{"compound": "Ge_1 on Re(0001)", "method": "r2SCAN+rVV10", "minimum adatom–Re distance in the ground-state adsorption geometry [Å]": 2.53, "adsorption height at the most stable site, measured from the clean surface's topmost atom [Å]": 1.97, "q_Bader at the most stable adsorption site [e]": -0.01, "abs(μ_spin) on the adatom (Hirshfeld, lowest site) [μ_B]": 0.00, "E_hcp − E_fcc [eV]": 0.187}